Calculated properties

When the V_O defect in cubic Y2O3 [Ia-3] (μ_tot(q = 0) = 0 μB, μ_tot(q = -1) = 1 μB) is calculated with DD-r²SCAN, the configuration coordinate displacement ΔQ for the 0/-1 transition is 1.96 amu^½ Å and the maximum atomic displacement between charge states 0 and -1 is 0.10 Å.

When the (V_N + H_i) complex in GaN (μ_tot(q = +2) = 0 μB, μ_tot(q = +1) = 1 μB) is calculated with DFT-HSE06 (remark: one charge is never the lowest (negative U)), the configuration coordinate displacement ΔQ for the +2/+1 transition is 3.00 amu^½ Å and the maximum atomic displacement between charge states +2 and +1 is 0.78 Å.

We ran DFT-HSE06 on the V_Hf defect in m-HfO2 (μ_tot(q = +1) = 1 μB, μ_tot(q = 0) = 0 μB) (remark: the same atoms are lower as another defect) and found that its configuration coordinate displacement ΔQ for the +1/0 transition is 3.16 amu^½ Å and its maximum atomic displacement between charge states +1 and 0 is 0.20 Å.

When the Cd_Si defect in β-Si3N4 (μ_tot(q = -1) = 1 μB, μ_tot(q = -2) = 0 μB) is calculated with HISS, the configuration coordinate displacement ΔQ for the -1/-2 transition is 1.41 amu^½ Å and the maximum atomic displacement between charge states -1 and -2 is 0.10 Å.

We ran DFT-HSE06 on interstitial H near the interfaces of HfO2 over SiO2 on Si(001) (upper (001) Si/SiO2 face, interface 1, 0.7 Å into Si, bonded to 2 Si (charge +1) or 1 Si (charge -1)) (remark: one site in one model; a metastable level; this method missed its lab check; includes rebonding) and found that its configuration coordinate displacement ΔQ for the 0/-1 transition is 5.7 amu^½ Å.

We ran HSE06+D3(BJ) on V_O near the a-HfO2/1L-MoS2 interface (distance to interface 1 = 5.2 Å, in a-HfO2, Hf coordination number 4) (remark: one site in one model; one charge is only metastable; a nearby site is lower; a lower state of another sort isn't counted; not converged with the cell's size; a lower structure may be missing; this method missed its lab check; includes rebonding) and found that its configuration coordinate displacement ΔQ for the +2/0 transition is 28.1 amu^½ Å.

When interstitial H near the interface of orthorhombic Hf0.5Zr0.5O2(100) on amorphous SiO2 (1.4 Å into the amorphous SiO2 from interface 2, bonded to 1 O at charge +1, bonded to 1 Hf + 1 Zr at charge -1) is calculated with DFT-HSE06 (remark: one site in one model; its depth differs with its charge; this method missed its lab check; includes rebonding), the configuration coordinate displacement ΔQ for the +1/-1 transition is 8.1 amu^½ Å.

We ran DFT-r2SCAN on the P_O defect in MgO (μ_tot(q = +5) = 0 μB, μ_tot(q = +4) = 1 μB) (remark: it has rearranged away from the named sites; one charge is never the lowest (negative U); an unsure charge correction) and found that its configuration coordinate displacement ΔQ for the +5/+4 transition is 6.51 amu^½ Å and its maximum atomic displacement between charge states +5 and +4 is 0.70 Å.

We ran DD-r²SCAN on the W_Zr defect in monoclinic ZrO2 [P21/c] (μ_tot(q = +1) = 1 μB, μ_tot(q = 0) = 2 μB) and found that its configuration coordinate displacement ΔQ for the +1/0 transition is 1.61 amu^½ Å and its maximum atomic displacement between charge states +1 and 0 is 0.11 Å.

We ran DFT-r2SCAN on the Si_C defect in 4H-SiC (C(k) site, total magnetization 1 μ_B (q = +1) and 0 μ_B (q = 0)) and found that its configuration coordinate displacement ΔQ for the +1/0 transition is 0.56 amu^½ Å and its maximum atomic displacement between charge states +1 and 0 is 0.04 Å.

We ran DFT-HSE06 on extra O atom at an interstitial site near the amorphous Al2O3/amorphous InGaZnO4 interface (3.9 Å into the amorphous InGaZnO4 from interface 1, bonded to 1 Ga + 2 O at charge +2, bonded to 1 Ga + 2 In at charge -2) (remark: one site in one model; the glass itself may hold the carrier; its depth differs with its charge; this method missed its lab check; includes rebonding) and found that its configuration coordinate displacement ΔQ for the +2/+1 transition is 9.3 amu^½ Å.

When the Au_i defect in Si (total magnetization (μB): 1 for q = 0, 0 for q = -1, metastable minimum for q = 0) is calculated with HISS (remark: one charge is never the lowest (negative U)), the configuration coordinate displacement ΔQ for the 0/-1 transition is 23.58 amu^½ Å and the maximum atomic displacement between charge states 0 and -1 is 1.58 Å.

When interstitial H near the interface of Al2O3 on As-terminated In0.5Ga0.5As(001) (0.3 Å into the amorphous Al2O3 from interface 2, the lower As-terminated (001) face of In0.5Ga0.5As against Al2O3, bonded to 1 O at charge +1, bonded to 2 Al at charge -1) is calculated with DFT-HSE06 (remark: one site in one model; one charge is only metastable; includes a wider rearrangement of the stack; its depth differs with its charge; this method missed its lab check; includes rebonding), the configuration coordinate displacement ΔQ for the +1/-1 transition is 15.1 amu^½ Å.

We ran DFT-HSE06 on interstitial H near the Al2O3/GaN(0001) interface (3.7 Å into amorphous Al2O3 from interface 1, Ga face (0001) of GaN against Al2O3, bonded to 1 O at charge +1 and to 2 Al at charge -1) (remark: one site in one model; its depth differs with its charge; this method missed its lab check; includes rebonding) and found that its configuration coordinate displacement ΔQ for the +1/-1 transition is 9.6 amu^½ Å.

We ran DFT-r2SCAN on the (Sn_Si + V_O) complex in α-quartz SiO2 (μ_tot(q = +2) = 0 μB, μ_tot(q = +1) = 1 μB) (remark: it has rearranged away from the named sites; one charge is never the lowest (negative U); an unsure charge correction) and found that its configuration coordinate displacement ΔQ for the +2/+1 transition is 17.30 amu^½ Å and its maximum atomic displacement between charge states +2 and +1 is 1.53 Å.

When the (V_O + V_O) complex in monoclinic Ga2O3 (O sites: CN = 3 to Ga, d_avg = 1.87 Å, and CN = 3 to Ga, d_avg = 1.87 Å, M = 1 μB (q = +1), 0 μB (q = 0), metastable at q = +1) is calculated with DD-r²SCAN (remark: one charge is never the lowest (negative U)), the configuration coordinate displacement ΔQ for the +1/0 transition is 3.44 amu^½ Å and the maximum atomic displacement between charge states +1 and 0 is 0.25 Å.

We ran DD-r²SCAN on the Se_O defect in InGaZnO4 [P2/m] (cation-ordered structure, O site coordinated by 1 Ga + 3 In, average distance 2.15 Å, total magnetic moment 1 μB for q = +3 and 0 μB for q = +2, metastable configuration for q = +2) (remark: it has rearranged away from the named sites; one charge is never the lowest (negative U); an unsure charge correction) and found that its configuration coordinate displacement ΔQ for the +3/+2 transition is 8.71 amu^½ Å and its maximum atomic displacement between charge states +3 and +2 is 0.78 Å.

When the V_Mo defect in 2H-MoS2 (μ_tot(q = 0) = 0 μB, μ_tot(q = -1) = 1 μB) is calculated with HISS (remark: the spin is unsure; may be a broken-symmetry spin state), the configuration coordinate displacement ΔQ for the 0/-1 transition is 0.98 amu^½ Å and the maximum atomic displacement between charge states 0 and -1 is 0.05 Å.

When Ge on C's site next to a vacancy of C in C [Fd-3m] (net spin 2 μB at charge 0 and 1 μB at charge -1) is calculated with DFT-r2SCAN, the configuration coordinate displacement ΔQ for the 0/-1 transition is 0.17 amu^½ Å and the maximum atomic displacement between charge states 0 and -1 is 0.02 Å.

When the Ni_Ge defect in Ge (μ_tot(q = -1) = 1 μB, μ_tot(q = -2) = 2 μB) is calculated with HISS (remark: the spin is unsure), the configuration coordinate displacement ΔQ for the -1/-2 transition is 2.44 amu^½ Å and the maximum atomic displacement between charge states -1 and -2 is 0.09 Å.

We ran DFT-HSE06 on a near-interface Si dangling-bond defect backed by one Si and two O in SiO2 on Si(001) (model 2) (distance from interface 1 into the amorphous SiO2: 0.9 Å) (remark: one site in one model; one charge is only metastable; the defect moves or rebonds away from this site; a nearby site is lower; a lower state of another sort isn't counted; this method missed its lab check; includes rebonding) and found that its configuration coordinate displacement ΔQ for the +1/-1 transition is 12.3 amu^½ Å.

When the V_Si defect in HfSiO4 [I41/amd] (total magnetization (μB): 1 for q = -1, 2 for q = -2, metastable minimum for q = -1) is calculated with DFT-r2SCAN (remark: may be a broken-symmetry spin state; one charge is never the lowest (negative U); the spin is unsure), the configuration coordinate displacement ΔQ for the -1/-2 transition is 3.55 amu^½ Å and the maximum atomic displacement between charge states -1 and -2 is 0.18 Å.

We ran DFT-r2SCAN on the vanadium interstitial in zinc-blende Si0.5Ge0.5 [F-43m] (ordered-alloy cell, spin magnetization 4 μB with defect charge +1 and 3 μB with defect charge 0, defect charge 0 taken in a metastable atomic arrangement) (remark: a lower electronic state was found) and found that its configuration coordinate displacement ΔQ for the +1/0 transition is 1.14 amu^½ Å and its maximum atomic displacement between charge states +1 and 0 is 0.06 Å.